Computed values

silicon-rich hydrogenated amorphous silicon nitride (SiN:H) with 13% H (modelled as Si52N56H16), reaction Si-H + HBr → Si-Br + H2 of one molecule with one Si-H bond, at one 1.48 Å bond picked for a low transition state, with the attacked Si bonded to 1 H and 3 N, and the leaving H to 1 Si, with the molecule beside it, before it reacts | r2SCAN+rVV10 (remark: the glass is a bond-switching model) | d(Si–H) between the attacked and leaving atoms: 1.48 Å | Si–Br distance (attacked atom to the molecule's Br): 3.73 Å | interatomic distance between the reacting molecule's Br and the migrating H: 1.48 Å | distance between the leaving H and the transferred H: 2.91 Å